Calculated properties

Formula	Space group	Functional	Effective mass of conduction electrons within the a–b plane [m_e]	me*[001] [m_e]
rhombohedral Na3O3SV	R3c	DFT (r2SCAN)	8.2	6.3